- hydroxylated (101) face of α-cristobalite SiO2 with 4.9 OH nm⁻² present as single silanols, band of the O-H stretch of OH bonded to Hf (the 2nd highest in wavenumber of 3 such; one mode per cell) at the reacting site before the step Hf-O-H* + SiCl4 → Hf-O-SiCl3* + HCl (earlier: HfCl4 binds at O-H and loses Cl as HCl, then H2O replaces the grafted group's Cl with OH, releasing HCl (three times)), in-plane cell area of 1.6 nm²: PBEsol (remark: not checked against measurements) integrated IR absorption intensity per cell, polarised along the surface normal 0.8 km/mol
- β-Si3N4(0001) functionalized with NH2 at 6.0/nm² and NH at 6.0/nm², band of the Si-N stretch of NH2 bonded to Si (mixed with the motion of the slab's own bonds; 3 modes per cell) at the reacting site before the step N-H* + Hf(OMe)4 → N-Hf(OMe)3* + MeOH, in-plane cell area of 1.5 nm²: r²SCAN+rVV10 (remark: not checked against measurements) integrated IR absorption intensity per cell, polarised along the surface normal 65 km/mol
- Si(100)-(2×1)-H phase with all dimers doubly occupied as H–Si–Si–H, band of the Si-H stretch of SiH bonded to Ru and three Si (one mode per cell) at the reacting site after the step Si-H* + RuCp2 → Si-Ru(C5H5)* + CpH, in-plane cell area of 1.2 nm²: rev-vdW-DF2 (remark: not checked against measurements; the product may have lower forms) integrated IR absorption intensity per cell, polarised along the surface normal 12 km/mol
- hydroxylated (-111) surface of monoclinic HfO2 with 2.3 terminal OH/nm² and 2.3 bridging OH/nm², band of the Hf-O stretch of O bonded to two Hf (mixed with the skeletal bend at Hf bonded to two Cl and two O; one mode per cell) at the reacting site after the step O-H* + O-HfCl3* → (O)2HfCl2* + HCl (earlier: HfCl4 binds at O-H and loses Cl as HCl), in-plane cell area of 1.3 nm²: PBEsol (remark: not checked against measurements; the product may have lower forms; less sure, as it couples to atoms that were held) integrated IR absorption intensity per cell, polarised along the surface normal 19 km/mol
- α-Al2O3(0001) (hydroxylated, bridging OH: 15.3 nm⁻²), band of the bend of OH bonded to two Al (mixed with the bend of OH bonded to two Al and Mo; the 2nd highest in wavenumber of 4 such; 2 modes per cell) at the reacting site after the step O-H* + MoOCl4 → O-MoOCl3* + HCl, in-plane cell area of 1.4 nm²: rev-vdW-DF2 (remark: not checked against measurements; the product may have lower forms) integrated IR absorption intensity per cell, polarised along the surface normal 25 km/mol